{"compound": "AlZr3C", "space_group": "Pm-3m", "system": "biaxially strained by +1% in the (001) plane, cell otherwise fixed", "method": "r²SCAN", "density of electronic states g(E) within roughly 0.2 eV on either side of the Fermi level [states/eV per atom]": 0.439, "strain energy [meV atom⁻¹]": 4.010, "average of the two in-plane principal stresses (tension taken as positive) [GPa]": 3.393}
{"compound": "VBiF6", "space_group": "R-3", "system": "lattice parameters set to BiCrF6 values", "method": "WC", "remark": "doubtful: it relaxed to a cell whose proportions differ from the given one's by over 8%", "density of electronic states g(E) within roughly 0.2 eV on either side of the Fermi level [states/eV per atom]": 0.871, "spin polarisation in the vicinity of the Fermi level [%]": 100, "largest atomic spin magnetic moment [μB]": 1.804}
{"compound": "Ga2Cu2Y", "space_group": "P4/nmm", "method": "OFR2", "remark": "doubtful", "density of electronic states g(E) within roughly 0.2 eV on either side of the Fermi level [states/eV per atom]": 0.489}
{"compound": "CdAu2GeTe4", "space_group": "Amm2", "method": "GGA-PBEsol", "density of electronic states g(E) within roughly 0.2 eV on either side of the Fermi level [states/eV per atom]": 0.412}
{"compound": "PdPt2RhSc4", "space_group": "R-3m", "method": "mBEEF", "density of electronic states g(E) within roughly 0.2 eV on either side of the Fermi level [states/eV per atom]": 0.526}
{"compound": "CuAlOSe", "space_group": "P4/nmm", "system": "at 0.5 GPa", "method": "DFT-LDA", "density of electronic states g(E) within roughly 0.2 eV on either side of the Fermi level [states/eV per atom]": 0.251}
{"compound": "Nb5CoSi2", "space_group": "P-4m2", "method": "LAK", "density of electronic states g(E) within roughly 0.2 eV on either side of the Fermi level [states/eV per atom]": 0.644}
{"compound": "NiCoFe2Cu", "space_group": "P4mm", "method": "r²SCAN", "density of electronic states g(E) within roughly 0.2 eV on either side of the Fermi level [states/eV per atom]": 0.686, "spin polarisation in the vicinity of the Fermi level [%]": -61.06, "largest atomic spin magnetic moment [μB]": 2.913}